| Compound | Case | Functional | Remark | Result |
|---|---|---|---|---|
| oxidation of the Si-Si linkage in SiH(SiH3)2-SiH3 (a molecular model of silicon) in aqueous media with H2O2 as the oxidant | stepwise oxidation mechanism, 2 additional explicit waters, etchant concentration 1 mol/L | r2SCAN-D4/SMD//B3LYP-D4 | this method missed its lab check | Gibbs energy of the reactant complex relative to the separated reactants (25 °C) 27.7 kJ/mol; Gibbs energy of the first transition state relative to the separated reactants (Si-O forms, 25 °C) 120.5 kJ/mol; Gibbs energy of the intermediate relative to the separated reactants (with the bond whole, 25 °C) 98.1 kJ/mol; Gibbs energy of the second transition state relative to the separated reactants (Si-O forms, Si-Si breaks, O-O breaks and H transfer, 25 °C) 91.3 kJ/mol; Gibbs energy of the product complex relative to the separated reactants (25 °C) -440.8 kJ/mol |
| the aqueous cleavage of the Si-O bond of Si(OSiH3)3-OH (a cluster model of SiO2) by H3PO4 with H3O⁺ | 3 further explicit waters, etchant at 1 mol/L, its parts already together, associative path | PBE0-D3(BJ)/SMD//B3LYP-D4 | this method missed its lab check | Gibbs energy of the reactant complex relative to the separated reactants (25 °C) 25.8 kJ/mol; Gibbs energy of the first transition state relative to the separated reactants (Si-O forms and H transfer, 25 °C) 68.1 kJ/mol; Gibbs energy of the intermediate relative to the separated reactants (adduct, 25 °C) 66.7 kJ/mol; Gibbs energy of the product complex relative to the separated reactants (25 °C) 11.4 kJ/mol |
| acid hydrolysis of the Hf–N bond by aqueous H3O⁺ in the Hf(OH)3-NHHf(OH)3 cluster model of an oxidized hafnium nitride surface | with 3 extra water molecules treated explicitly, 1 mol L⁻¹ etchant, via hydrolysis | ωB97M-V/C-PCM//B3LYP-D4 | this method missed its lab check; includes the metal's uptake of water; the metal may hold too few waters; forms with a further bridge, which can be much lower, were left out | Gibbs energy of the reactant complex relative to the separated reactants (25 °C) -238.8 kJ/mol |
| the aqueous cleavage of the Ga-O bond of Ga(OH)2(H2O)-OSi(OH)3 (a cluster model of a silicate of Ga) by HF with H3O⁺ | 3 further explicit waters, etchant at 1 mol/L, its parts already together, a path on which the metal first binds the new group | r2SCAN-D4/SMD//B3LYP-D4 | this method missed its lab check; includes the metal's uptake of water; the metal may hold too few waters; forms with a further bridge, which can be much lower, were left out | Gibbs energy of the reactant complex relative to the separated reactants (25 °C) -50.8 kJ/mol; Gibbs energy of the first intermediate relative to the separated reactants (with the bond whole and a new group other than water on the metal, 25 °C) -71.7 kJ/mol; Gibbs energy of the second transition state relative to the separated reactants (H transfer, 25 °C) -48.7 kJ/mol; Gibbs energy of the second intermediate relative to the separated reactants (with the bond whole and a new group other than water on the metal, 25 °C) -51.8 kJ/mol; Gibbs energy of the third transition state relative to the separated reactants (Ga-O breaks, 25 °C) -26.5 kJ/mol |
| H2O2-induced oxidation in water of the Cd–Te linkage in a Cd(OH)(H2O)2–TeH cluster representing CdTe | stepwise oxidation mechanism, 3 additional explicit waters, etchant concentration 1 mol/L | ωB97M-V/C-PCM//B3LYP-D4 | this method missed its lab check; a structure keeps a stray imaginary mode; includes the metal's uptake of water; the metal may hold too few waters | Gibbs energy of the reactant complex relative to the separated reactants (25 °C) -14.0 kJ/mol; Gibbs energy of the first intermediate relative to the separated reactants (with the bond whole and no new group other than water on the metal after the oxidant has split, 25 °C) -149.8 kJ/mol; Gibbs energy of the second transition state relative to the separated reactants (H transfer, 25 °C) -150.9 kJ/mol; Gibbs energy of the second intermediate relative to the separated reactants (with the bond whole and no new group other than water on the metal after the oxidant has split, 25 °C) -150.8 kJ/mol; Gibbs energy of the third transition state relative to the separated reactants (Cd-O forms, 25 °C) -146.2 kJ/mol; Gibbs energy of the third intermediate relative to the separated reactants (with the bond whole and a new group other than water on the metal after the oxidant has split, 25 °C) -159.8 kJ/mol |
| Si-H bond cleavage in SiH2(CH3)-H, a cluster model of H-rich SiC or SiCO, by aqueous OH⁻ | 3 additional explicit H₂O, etchant at 1 mol L⁻¹, associative reaction path | PBE0-D3(BJ)/SMD//B3LYP-D4 | this method missed its lab check | Gibbs energy of the reactant complex relative to the separated reactants (25 °C) 27.0 kJ/mol; Gibbs energy of the first transition state relative to the separated reactants (Si-O forms, 25 °C) 58.8 kJ/mol; Gibbs energy of the first intermediate relative to the separated reactants (adduct, 25 °C) 53.0 kJ/mol; Gibbs energy of the second transition state relative to the separated reactants (Si-H breaks, 25 °C) 66.1 kJ/mol; Gibbs energy of the second intermediate relative to the separated reactants (with the bond broken and a new group on the center, 25 °C) 37.4 kJ/mol; Gibbs energy of the third transition state relative to the separated reactants (H transfer, 25 °C) 36.4 kJ/mol |
| the aqueous oxidation of the Ge-Si bond of Ge(SiH3)2(OH)-SiH3 (a cluster model of SiGe) by H2O2 | 3 further explicit waters, etchant at 1 mol/L, multistep oxidation | ωB97M-V/SMD//B3LYP-D4 | this method missed its lab check | Gibbs energy of the reactant complex relative to the separated reactants (25 °C) 19.4 kJ/mol; Gibbs energy of the first intermediate relative to the separated reactants (with the bond whole, 25 °C) 82.1 kJ/mol; Gibbs energy of the second intermediate relative to the separated reactants (with the bond whole, 25 °C) 48.4 kJ/mol; Gibbs energy of the third intermediate relative to the separated reactants (with the bond broken and nothing in its place, 25 °C) 45.2 kJ/mol; Gibbs energy of the fourth transition state relative to the separated reactants (Ge-O forms and O-O breaks, 25 °C) 76.3 kJ/mol; Gibbs energy of the product complex relative to the separated reactants (25 °C) -424.8 kJ/mol |
| Si-O bond-breaking step in wet etching of Hf silicate by aqueous HF plus H3O⁺ (cluster model SiF3-OHf(OH)3) | microsolvated by 3 additional H2O, c(preassociated etchant) = 1 mol/L, associative path | ωB97M-V/C-PCM//B3LYP-D4 | this method missed its lab check; includes the metal's uptake of water; the metal may hold too few waters; forms with a further bridge, which can be much lower, were left out | Gibbs energy of the reactant complex relative to the separated reactants (25 °C) -105.7 kJ/mol; Gibbs energy of the first transition state relative to the separated reactants (Si-F forms, 25 °C) -64.1 kJ/mol; Gibbs energy of the first intermediate relative to the separated reactants (adduct, 25 °C) -102.2 kJ/mol; Gibbs energy of the second transition state relative to the separated reactants (2 H transfers, 25 °C) -66.5 kJ/mol; Gibbs energy of the second intermediate relative to the separated reactants (adduct, 25 °C) -76.0 kJ/mol; Gibbs energy of the third transition state relative to the separated reactants (Si-O forms, 25 °C) -68.3 kJ/mol |